Calculated properties

r2SCAN+rVV10 run on CoCl2(10-14) with one added CoCl2 unit, ligand transfer Cl* + HCOOH → HCOO* + HCl, which hands HCOO to the added Co atom (originally bonded to 4 Cl), 1.49 nm² cell finished: product-state length of the new O-Co bond = 2.16 Å